First-principles data

[transition-state theory on rev-vdW-DF2//r2SCAN+rVV10] (-111) facet of monoclinic HfO2 bearing 2.3 terminal and 2.3 bridging hydroxyl (OH) groups per square nanometer, reaction O-[C3H9Si]* + Ru(EtCp)2 → O-Ru(EtCp)* + [C3H9Si]EtCp (Ru(EtCp)2 = bis(ethylcyclopentadienyl)ruthenium) at a full inhibitor layer of (dimethylamino)trimethylsilane (bound by SiMe3(NMe2) + H* → SiC3H9* + C2H7N; 3.1 per nm²), less one molecule per cell,, 1.31 nm² cell, gas at 10 Pa (remark: not checked against measurements; from a constrained structure, not a true saddle; the final products' energy is unknown; the reference layer relaxed to a lower form; with estimated vibrations): log10 of the net rate per site in s⁻¹ at 150 °C, for this reaction in the absence of competing ones = -47.8, log10 of the net rate per site in s⁻¹ at 250 °C, for this reaction in the absence of competing ones = -38.9, log10 of the net rate per site in s⁻¹ at 350 °C, for this reaction in the absence of competing ones = -32.9
[transition-state theory on r2SCAN+rVV10] amorphous SiO2 with 4.1 OH per nm², bis(N,N'-diisopropylacetamidinato)cobalt adsorbed on a full inhibitor layer of (dimethylamino)trimethylsilane (bound by SiMe3(NMe2) + H* → SiC3H9* + C2H7N; 2.8 per nm²), less one molecule per cell,, 1.45 nm² cell (remark: not checked against measurements; one patch of a glass that a learned potential made; the slab has a lower form; with estimated vibrations): log10 of the molecular desorption rate constant in s⁻¹ at 150 °C = 11.5
[optB88-vdW//r2SCAN+rVV10] clean W(110), reaction Hf(NMe2)4 → Hf(NMe2)3* + NMe2* (Hf(NMe2)4 = tetrakis(dimethylamido)hafnium) at a full inhibitor layer of (dimethylamino)dimethyl(3,3,3-trifluoropropyl)silane (bound by SiMe2(C2H4CF3)(NMe2) → SiC6H13NF3* + CH3*; 1.3 per nm²), 1.48 nm² cell (remark: not checked against measurements; the inhibitors move aside, over an unknown barrier): adsorbed-product state energy with respect to the isolated reactants = -0.61 eV
[transition-state theory on r2SCAN+rVV10] clean Cu(111), reaction [C2H4S2]H* + HfCl4 → [C2H4S2]HfCl3* + HCl at a full inhibitor layer of 1,2-ethanedithiol (bound by ethanedithiol → C2H5S2* + ½ H2; 6.1 per nm²), less one molecule per cell,, 1.48 nm² cell, gas at 10 Pa (remark: not checked against measurements; from a constrained structure, not a true saddle; the products lie above the transition state; the reference layer relaxed to a lower form; with estimated vibrations): Arrhenius activation energy referenced to the adsorbed state at 250 °C = 0.93 eV, log10 of the prefactor of the reaction from the adsorbed state in s⁻¹ at 250 °C = 13.1, log10 of the rate constant from the adsorbed state in s⁻¹ at 250 °C = 4.2, log10 of the reaction probability at 250 °C = -4.1
[r2SCAN+rVV10] clean TiN (100) facet, reaction [C2H4S2]H* + Ru(EtCp)2 → [C2H4S2]Ru(EtCp)* + EtCpH (Ru(EtCp)2 = bis(ethylcyclopentadienyl)ruthenium) at a full inhibitor layer of 1,2-ethanedithiol (bound by ethanedithiol → C2H5S2* + ½ H2; 3.4 per nm²), 1.78 nm² cell (remark: an unconfirmed saddle; other bonds change too; the reference layer relaxed to a lower form): transition-state Bader charge of the reacting S atom = -0.24 e, transition-state Bader charge of the reacting H atom = 0.20 e, transition-state Bader charge of the reacting Ru atom = 0.68 e, transition-state Bader charge of the reacting C atom = -0.12 e
[transition-state theory on rev-vdW-DF2//r2SCAN+rVV10] bare WC(0001), W-terminated, MoO2Cl2 adsorbed on a full inhibitor layer of aniline (bound by aniline → C6H6N* + ½ H2; 3.4 per nm²), less one molecule per cell,, 0.88 nm² cell, gas at 10 Pa (remark: not checked against measurements; the layer has a lower form; with estimated vibrations): log10 of the equilibrium site occupancy (fraction of sites) by the intact molecule at 400 °C, neglecting reactions = 0.0
[transition-state theory on r2SCAN+rVV10] clean Pt(111), reaction HfCl4 → HfCl3* + Cl* at a full inhibitor layer of butanethiol (bound by BuSH → C4H9S* + ½ H2; 5.4 per nm²), less one molecule per cell,, 1.67 nm² cell, gas at 10 Pa (remark: not checked against measurements; from a constrained structure, not a true saddle; the inhibitors move aside, over an unknown barrier; the top may be a constrained point on the way into the layer; with estimated vibrations): decadic logarithm of the reverse reaction rate constant, k in s⁻¹, at 250 °C = 8.8
[r2SCAN+rVV10] amorphous Al2O3 with 7.2×10¹⁴ OH/cm², reaction O-H* + MoO2(acac)2 → O-MoO2(acac)* + Hacac (MoO2(acac)2 = bis(acetylacetonato)dioxomolybdenum) at a full inhibitor layer of aniline (bound by aniline + OH* → C6H6N* + H2O; 4.5 per nm²), less one molecule per cell,, 1.11 nm² cell (remark: one patch of a glass that a learned potential made; the slab has a lower form): transition-state Bader charge of the reacting H atom = 0.65 e, transition-state Bader charge of the reacting Mo atom = 2.50 e
[r2SCAN+rVV10] bare Mo(110), MoO2Cl2 adsorbed on a full inhibitor layer of pinacolborane (bound by HBpin → BC6H12O2* + ½ H2; 2.6 per nm²), less one molecule per cell,, 1.54 nm² cell (remark: not checked against measurements): adsorption energy for molecular (undissociated) adsorption, negative if favorable = -5.68 eV
[transition-state theory on HSE06-D3(BJ)//r2SCAN+rVV10] Si0.5Ge0.5(100)-(2×1) with the dangling bond of each dimer atom saturated by one H, reaction Si-H* + Hf(NMe2)4 → Si-NMe2* + HfH(NMe2)3 (Hf(NMe2)4 = tetrakis(dimethylamido)hafnium), 1.22 nm² cell, gas at 10 Pa (remark: r2SCAN+rVV10 missed its lab check on sticking probabilities; an approximate top, which may be no true saddle; one random arrangement of the alloy; with estimated vibrations): log10 of the net rate per site in s⁻¹ at 150 °C, for this reaction in the absence of competing ones = -3.8, log10 of the net rate per site in s⁻¹ at 250 °C, for this reaction in the absence of competing ones = -3.8, log10 of the net rate per site in s⁻¹ at 350 °C, for this reaction in the absence of competing ones = -3.8, log10 of the net rate per site in s⁻¹ at 450 °C, for this reaction in the absence of competing ones = -3.7
[transition-state theory on rev-vdW-DF2//r2SCAN+rVV10] amorphous InGaZnO4 with 6.9×10¹⁴ OH/cm², bis(ethylcyclopentadienyl)ruthenium adsorbed on a full inhibitor layer of aniline (bound by aniline + OH* → C6H6N* + H2O; 4.3 per nm²), less one molecule per cell,, 1.16 nm² cell (remark: not checked against measurements; crowded by its periodic images; one patch of a glass that a learned potential made; the slab has a lower form; with estimated vibrations): Arrhenius desorption activation energy of the intact molecule at 250 °C = 0.73 eV, log10 of the molecular desorption rate constant in s⁻¹ at 150 °C = 9.5, log10 of the molecular desorption rate constant in s⁻¹ at 250 °C = 11.2, log10 of the molecular desorption rate constant in s⁻¹ at 350 °C = 12.3
[transition-state theory on optB88-vdW//r2SCAN+rVV10] clean Rh(111), tetrakis(dimethylamido)hafnium adsorbed on a full inhibitor layer of aniline (bound by aniline → C6H6N* + ½ H2; 3.0 per nm²), 0.99 nm² cell (remark: not checked against measurements; its electronic state is in doubt; r2SCAN+rVV10's magnetism here may be an artefact; with estimated vibrations): Arrhenius desorption activation energy of the intact molecule at 250 °C = 1.22 eV, log10 of the molecular desorption rate constant in s⁻¹ at 150 °C = 4.6, log10 of the molecular desorption rate constant in s⁻¹ at 250 °C = 7.4, log10 of the molecular desorption rate constant in s⁻¹ at 350 °C = 9.2
[transition-state theory on rev-vdW-DF2//r2SCAN+rVV10] bare Ru(0001), tricarbonyl(trimethylenemethane)ruthenium adsorbed on a full inhibitor layer of phenol (bound by phenol → C6H5O* + ½ H2; 2.5 per nm²), less one molecule per cell,, 1.57 nm² cell (remark: not checked against measurements; with estimated vibrations): Arrhenius desorption activation energy of the intact molecule at 250 °C = 3.46 eV, log10 of the molecular desorption rate constant in s⁻¹ at 150 °C = -23.1, log10 of the molecular desorption rate constant in s⁻¹ at 250 °C = -15.2, log10 of the molecular desorption rate constant in s⁻¹ at 350 °C = -9.8
[transition-state theory on rev-vdW-DF2//r2SCAN+rVV10] θ-TaN(0001) (full NH layer at the lattice positions of the next N), aniline adsorbed, 0.89 nm² cell, gas at 10 Pa (remark: not checked against measurements; a structure isn't fully relaxed; its electronic state is in doubt): log10 of the equilibrium site occupancy (fraction of sites) by the intact molecule at 250 °C, neglecting reactions = -8.3
[ωB97M-V//r2SCAN+rVV10] amorphous Ta2O5 with 4.7×10¹⁴ OH/cm², reaction MoCp2H2 → MoH(C5H5)2* + H* (MoCp2H2 = bis(cyclopentadienyl)dihydridomolybdenum), 1.27 nm² cell (remark: r2SCAN+rVV10 missed its lab check on barriers; one patch of a glass that a learned potential made; the slab has a lower form): transition-state energy relative to the adsorbed state = 1.95 eV, ΔE‡ relative to the separated reactants = 0.46 eV
[transition-state theory on optB88-vdW//r2SCAN+rVV10] Si(100)-(2×1):OH,H (one pair per dimer, OH confined to one side of the dimer row), reaction O-[C3H9Si]* + MoCl5 → O-MoCl4* + [C3H9Si]Cl at a full inhibitor layer of (dimethylamino)trimethylsilane (bound by SiMe3(NMe2) + H* → SiC3H9* + C2H7N; 3.4 per nm²), 1.18 nm² cell, gas at 10 Pa (remark: not checked against measurements; an electron may have moved between the precursor and the surface; from a constrained structure, not a true saddle; the final products' energy is unknown; with estimated vibrations): log10 of the net rate per site in s⁻¹ at 250 °C, for this reaction in the absence of competing ones = -37.9, log10 of the net rate per site in s⁻¹ at 400 °C, for this reaction in the absence of competing ones = -29.5, log10 of the net rate per site in s⁻¹ at 550 °C, for this reaction in the absence of competing ones = -24.2